With PET-OMat-S (machine-learned potential), we obtain for LuMnNO in P4/mmm (remark: not the ground state) a Hill shear modulus of 102.9 GPa, a VRH-averaged elastic modulus E of 253.7 GPa, a single-crystal elastic constant C11 of 287.8 GPa, a single-crystal elastic constant C12 of 68.85 GPa, a single-crystal elastic constant C13 of 93.92 GPa and a single-crystal elastic constant C33 of 347.7 GPa.
Calculations on CuPd2Al4 in Cmmm with PET-OMat-S (machine-learned potential) yield a Hill shear modulus of 62.28 GPa, a VRH-averaged elastic modulus E of 159.2 GPa, a Hill-averaged Poisson ratio of 0.278, a polycrystalline longitudinal elastic wave velocity vl of 5.841 km/s, a polycrystalline transverse sound velocity of 3.240 km/s and a Debye temperature derived from elastic moduli of 432.2 K.
With HISS, we obtain for ordered Cs₀.₅K₀.₅TlPb in P4mm a Hill shear modulus of 7.78 GPa, a VRH-averaged elastic modulus E of 19.62 GPa, a single-crystal elastic constant C11 of 34.40 GPa, a single-crystal elastic constant C12 of 15.45 GPa, a single-crystal elastic constant C13 of 7.35 GPa and a single-crystal elastic constant C33 of 12.99 GPa.
Calculations on ScPdSn in P63mc with PET-MAD-S 1.6 (machine-learned potential) yield a Hill shear modulus of 37.24 GPa, a VRH-averaged elastic modulus E of 97.80 GPa, a single-crystal elastic constant C11 of 176.6 GPa, a single-crystal elastic constant C12 of 99.31 GPa, a single-crystal elastic constant C13 of 60.34 GPa and a single-crystal elastic constant C33 of 81.79 GPa.
With PET-OMat-S (machine-learned potential), we obtain for LaPdIn₂Si in Imm2 a Hill shear modulus of 31.17 GPa, a VRH-averaged elastic modulus E of 81.81 GPa, a Hill-averaged Poisson ratio of 0.312, a polycrystalline longitudinal elastic wave velocity vl of 3.927 km/s, a polycrystalline transverse sound velocity of 2.052 km/s and a Debye temperature derived from elastic moduli of 241.9 K.
With MACE-MPA-0 (machine-learned potential), we obtain for SrPbHf₂O₆ in Imm2 a Hill shear modulus of 81.67 GPa, a VRH-averaged elastic modulus E of 209.5 GPa, a Hill-averaged Poisson ratio of 0.283, a polycrystalline longitudinal elastic wave velocity vl of 5.534 km/s, a polycrystalline transverse sound velocity of 3.046 km/s and a Debye temperature derived from elastic moduli of 418.3 K.
Calculations on AgZr2Al in P4/mmm with EAM (force field) yield a Hill shear modulus of 20.66 GPa, a VRH-averaged elastic modulus E of 57.89 GPa, a single-crystal elastic constant C11 of 152.9 GPa, a single-crystal elastic constant C12 of 66.63 GPa, a single-crystal elastic constant C13 of 87.98 GPa and a single-crystal elastic constant C33 of 101.2 GPa.
Calculations on VRuP in F-43m with DFT (PBEsol) yield a Hill shear modulus of 66.33 GPa, a VRH-averaged elastic modulus E of 180.8 GPa, a single-crystal elastic constant C11 of 280.7 GPa, a single-crystal elastic constant C12 of 189.6 GPa, a single-crystal elastic constant C44 of 85.32 GPa and a Hill-averaged Poisson ratio of 0.363.